First-principles data

At the HSE06 level, BaLaZn$_{2}$Ge$_{2}$ (space group P$\bar{3}$m1, no. 164) (in the BaLaZn$_{2}$Si$_{2}$ lattice) shows a computed E$_{gap}$ of 0.00 eV.
According to PBEsol+D3(BJ), BaLaAgO$_{4}$ (space group I4mm, no. 107) has a computed E$_{gap}$ of 0.00 eV.